Task: estimate the HSE06 result for Na₃BN₂ [C2/m, monoclinic].
Answer: calculated electronic band gap 2.81 eV

Q: What does r2SCAN give for Cu2ZnSnS4 [I-42m]?
A: The calculated electronic band gap is 0.34 eV.

Task: estimate the DD-r2SCANH with spin-orbit coupling result for HgOHF [Pmn2₁, orthorhombic].
Answer: calculated electronic band gap 2.53 eV

Q: What does DD-r2SCANH with spin-orbit coupling give for Sr2GaTaO6 [I4/m]?
A: The calculated electronic band gap is 6.63 eV.